CdZn₃S₂Se₂ in No. 38, arsenic on the sulfur site (As(S)) (next to 2 Cd and 2 Zn), 25% As doping | r²SCAN | lattice constant a: 4.001 Å | lattice constant b: 8.086 Å | lattice constant c: 11.32 Å | mean distance from the doped site to its 4 nearest neighbours: 2.468 Å | change in volume per atom: 1.520 %
stannic sulfide in No. 205 | SevenNet-0 (machine-learned potential) | volume: 22.0 Å³ per atom